Calculated properties

Formula & Symmetry & Case & Theory & Remark & Result \\
\hline
interstitial H in amorphous In-Ti-O with an In/Ti atomic ratio of 5/1 & - & 155-atom sample no. 1 & r²SCAN & a learned potential made the glass; not checked against measurements; the RPA puts such levels lower in energy & depth of the (+1/-1) level below the conduction band edge with each charge state at its most stable site and only the hydride counted at -1 -1.00 eV; CTL (+1/-1) depth from the CBM, most stable site at each charge -0.53 eV \\
a Si dangling bond (backed by three O) near the interface of SiO2 on Si0.5Ge0.5(001) strained to Si & - & 3.6 Å into the amorphous SiO2 from interface 2, total charge 0, reaction: Si-H + HCl → Si-Cl + H2 & HISS + transition-state theory with a kT/h prefactor & one path at one site in one model; not checked against measurements & log₁₀ of the forward reaction rate (s⁻¹) including zero-point energy at 125 °C -9.5; log₁₀ of the forward reaction rate (s⁻¹) including zero-point energy at 400 °C -0.1 \\
c-BN & - & boron-site calcium (Ca_B) & r²SCAN with HSE06 band edges + a polaron self-interaction correction & may be too deep; the host's gap may be too narrow; not converged with the cell's size; this method missed its lab check & transition level ε(0/1-) measured from the VBM 1.94 eV; transition level ε(0/1-) measured down from the CBM 3.85 eV \\
decomposition of adsorbed Al(CH3CH(CH2)CH3)Cl2 to surface-bound Al(CH3CH(CH2)CH3)Cl and one Cl adatom on the Al-terminated (100) surface of NiAl & - & - & harmonic transition-state theory on RPBE//rev-vdW-DF2 & - & log10 of the forward rate constant in s⁻¹ at 200 °C 11.1; log10 of the forward rate constant in s⁻¹ at 300 °C 11.5; log10 of the forward rate constant in s⁻¹ at 400 °C 11.7; log10 of the reverse rate coefficient in s⁻¹ per surface site at 300 °C, for unit coverages of the reacting species 10.6; log₁₀ of the surface reaction probability per collision from the gas phase at 300 °C 0.0 \\
In2O3 in the amorphous state & - & In atom (neighbours O at 2.02, 2.05, 2.06 and 2.10 Å; nearest metal In at 3.20 Å; 2.22 Å from the defect) at an O vacancy (charge +2; the missing O was bonded to 3 In; nearest metals In at 2.2 Å, In at 2.4 Å, In at 2.6 Å, In at 3.0 Å and In at 3.4 Å) & HSE06 on r²SCAN geometries & such values missed their lab check, which had only other elements; a learned potential made the glass & ¹¹⁵In quadrupolar coupling constant C_Q -220 MHz; η_Q 0.77 \\
ZrO2(-111) (monoclinic, clean surface) & - & C atom (bonded to 3 H and C) of intact adsorbed EtCOOH, coverage 0.75 per nm² & PBEsol ΔSCF on r²SCAN+rVV10 geometries & not checked against measurements; at best metastable, as a reacted form is lower; a bond of the surface opens & ΔE_B(C 1s) vs. CH3CH2COOH(g) (C atom bonded to 3 H atoms and to C) -1.19 eV \\
AlN & - & aluminum-site palladium (Pd_Al), charge +2, spin 1/2, about Cs symmetry, nucleus: Pd with 4 N at 1.96 to 2.00 Å, part of the defect and with the most spin & DD-PBE0 on HSE06 geometries & transition-metal guests' couplings missed their lab check; the orbital term is left out, and may be large & b(¹⁰⁵Pd) [A∥ = a + 2b] 28.7 MHz \\
4H-SiC & P63mc & B on Si's site next to S on C's site, in its lowest form at each charge & r²SCAN & not checked against measurements & trace of the relaxation volume tensor for q = +1, E_F at the VBM 2.6 Å^3; trace of the relaxation volume tensor for q = +1, E_F at the CBM 2.9 Å^3; change in formation energy per unit tensile biaxial strain in the (001) plane for charge state +1 with the Fermi level at the valence band maximum -111 meV/%; minimum ∂E_form/∂ε over orientations, uniaxial tension along [100] with lateral relaxation, charge state +1, Fermi level at E_v -55 meV/%; max. dE_f/dε over orientations (uniaxial stress ∥ [100], tensile ε > 0, q = +1, E_F = E_VBM) -24 meV/% \\
F-43m 3C-SiC with Zn impurities filling 6.25% of the Si sites (N_Zn = 3.0×10²¹ cm⁻³) & - & periodic array of neutral dopants, at the undoped r2SCAN lattice, no spin-orbit coupling & r²SCAN & not checked against measurements; its carriers are neither clearly free nor bound; the valence band edge is ill-defined & ΔE_VBM (doped − undoped, lowest sublevel, minority spin) -0.433 eV; share of the valence-band-edge spectral weight in its lowest-energy split component (minority spin) 44 %; energy of the second-lowest minority-spin VBM-derived level relative to the undoped VBM 0.684 eV; 2nd-lowest E_v sublevel spectral weight (minority spin) 49 % \\
AlP (F-43m) with Se on 3.12% of the P sites (7.6×10²⁰ cm⁻³) & - & periodic array of neutral dopants, at the undoped r2SCAN lattice, no spin-orbit coupling & r²SCAN & not checked against measurements & Fermi velocity relative to that of the undoped band, corrected for supercell zone folding 1.01; Bloch spectral weight of the unfolded band at the Fermi level E_F 92 %; Se-derived fraction of the band at the Fermi level E_F 2.8 %; contribution of the replaced host atom to the band at the Fermi surface before doping 1.5 % \\
CH2CH2OH adsorbed on Rh(111) precovered with 1.3 hfac per nm² & - & 1.57 nm² cell, hfac: hexafluoroacetylacetonate & RPBE//rev-vdW-DF2 & the same calculation in rev-vdW-DF2 missed its lab check on clean surfaces; the clean surface's cell may differ in width & adsorption energy relative to that on the clean surface (positive = destabilized) -0.22 eV \\
ordered GeSe0.75S0.25 & P-1 & titanium at an interstitial site (Ti_i), an ordered alloy & HSE06 & a lower state may be missing; a charge may not be stable; this method missed its lab check & lowest stable net charge -2 e \\
InP & F-43m & ordered alloy with Ga substituting for 1 of 8 In atoms, neutral In7GaP8 cell of symmetry F-43m, in tension along [111], other stresses relaxed & r²SCAN & - & lateral strain in the [1-10] direction at 13.8% elongation -1.9 %; lateral strain in the [1-10] direction at 15% elongation -1.9 %; lateral strain in the [1-10] direction at 17.5% elongation -2.0 % \\
thermal ALD of Ni on Ni(111) from Ni(EtCp)2, then O2, then NH3 & - & doses: 10 Pa for 2 s then 100 Pa for 10 s then 100 Pa for 10 s, with 5 s purges & a mean-field microkinetic model on r²SCAN+rVV10//rev-vdW-DF2 (worse than guessing on published processes) & this model missed its lab check; the model has no sink for the precursor's carbon, so any that stays limits growth; saturation is unsure, as dense layers rebuild the surface; self-limited growth, with solid C favoured & net GPC (Ni, 200 °C) 1.6 atoms/nm² \\
amorphous phase of In-Ga-Zn-O with 1:3:6 cation stoichiometry & - & Zn atom (bonded to 4 O; 3.70 Å from the defect) at an O vacancy with one H 3.6 Å away (charge -1; as H on metal; the missing O was bonded to 4 Zn; the metals nearest to the vacant site are Zn at 1.6 Å, In at 1.6 Å, Zn at 1.9 Å, Zn at 3.3 Å and Zn at 3.5 Å) & r²SCAN & not checked against measurements; a learned potential made the glass; metals trap two of the electrons, and in HSE06 such forms are almost never as stable as charge +1; without the cell's charged background, about 0.2 eV higher per unit of positive charge; with the core hole its sign may differ & initial-state Zn 1s core-level binding energy shift relative to the Zn average in the defect-free film -0.01 eV; initial-state zinc 1s core-electron binding energy minus that of the same atom without the defect 0.05 eV \\
clean TiN(100) after replacing N with 3 F at 1.4 nm⁻² & - & recoil ejection of F from the surface, kick along the outward normal to the F atom, which has 5 F-Ti bonds to the surface and lies 2.01 Å below the highest atom, 0.71 nm² cell at 0 K & r²SCAN & - & mean F-Ti bond length between it and the substrate before the kick 2.29 angstrom; initial Bader charge of the F recoil atom -0.86 e; average Bader charge on the bonded Ti neighbours prior to recoil 1.83 e \\
reactant complex of the gas-phase oxidative addition MoHCp(CO)2 + CH3OH → MoH2(CH3O)Cp(CO)2 & - & singlet & PBE0-D3(BJ)//ωB97X-D3(BJ) & not checked against measurements & ΔH_298 with respect to the isolated reactants -91.2 kJ/mol \\
gas-phase proton-transfer reaction SiHClI2 + HCl → SiCl2I2 + H2 & - & - & transition-state theory with Eckart tunneling on CCSD(T)//ωB97X-D3(BJ) & the same calculation in ωB97M-V missed its lab check on rates; its basis overbinds saddles with such heavy atoms, so the barrier is probably too low & decadic logarithm of the reaction rate constant in cm³ per molecule per second at 100 °C in the high-pressure limit -39.0; decadic logarithm of the reaction rate constant in cm³ per molecule per second at 200 °C in the high-pressure limit -33.7; decadic logarithm of the reaction rate constant in cm³ per molecule per second at 300 °C in the high-pressure limit -30.1; decadic logarithm of the reaction rate constant in cm³ per molecule per second at 400 °C in the high-pressure limit -27.6 \\
nitrogen on the oxygen site in an amorphous HfO2/amorphous SiO2 stack between TiN(001) electrodes with 1.7 excess oxygen atoms per nm² & - & 7.2 Å from the electrode's outer plane at interface 1 (with the amorphous HfO2), in the amorphous HfO2, at a site bonded to 3 Hf, 8.6×10¹³ per cm² & r²SCAN & one site in one model & number of electrons the electrode gains from the defect, from Bader analysis -0.51; atoms-in-molecules (AIM) net charge on the nitrogen atom -1.71 e; nearest-neighbor distance of the N atom, to Hf 1.970 angstrom \\
α-cristobalite SiO2(101) with 4.9 single silanols per nm² & - & etch step (*O)2(*S)SiF + HF(g) + NH3(g) → (*O)(*S)SiF2 + *OH + NH3(g) (HF breaking the Si-O back bond, with NH3 as the proton's relay; S in place of one of the site's O neighbours), 1.63 nm² cell & ωB97M-V//r²SCAN+rVV10 with a CCSD(T) cluster correction & r2SCAN+rVV10 missed its lab check on barriers; a higher saddle may lie on the way; the product is barely a minimum; the saddle covers only a later part of the step; the saddle covers only part of the step & activation energy of the reverse reaction, measured from the adsorbed products 0.04 eV \\
IrSi & Pnma & niobium at an interstitial site (Nb_i) & PBEsol on r²SCAN geometries & not checked against measurements; it pushes an atom of Ir off its site & dissolution energy of Nb, referenced to bulk Nb 2.42 eV \\
the gas-phase protolysis BF(CH3)2 + HF → BF2CH3 + CH4 & - & - & transition-state theory with Eckart tunneling on PW6B95-D3(BJ)//ωB97X-D3(BJ) & the same calculation in ωB97M-V missed its lab check on rates & decadic logarithm of the reaction rate constant in cm³ per molecule per second at 100 °C in the high-pressure limit -25.6; decadic logarithm of the reaction rate constant in cm³ per molecule per second at 200 °C in the high-pressure limit -22.9; decadic logarithm of the reaction rate constant in cm³ per molecule per second at 300 °C in the high-pressure limit -21.2; decadic logarithm of the reaction rate constant in cm³ per molecule per second at 400 °C in the high-pressure limit -19.9 \\
sapphire (Al2O3) & - & aluminum-site indium (In_Al), net spin 0 μB at charge 0 and 1 μB at charge -1 & r²SCAN & one charge is never the lowest (negative U); this method missed its lab check & transition level ε(0/1-) measured from the VBM 6.64 eV; transition level ε(0/1-) measured down from the CBM 0.51 eV \\
TS3 structure for aqueous F⁻ cleavage of the Si-Ge bond of the SiGe cluster model Si(GeH3)(OH)2-GeH3 & - & 2 further explicit waters, etchant at 1 mol/L, associative path; at this point: H transfer & B3LYP-D4/C-PCM & - & Si-Ge bond distance (bond to the leaving group) 4.126 angstrom; magnitude of the imaginary vibrational frequency 1340 cm^-1 \\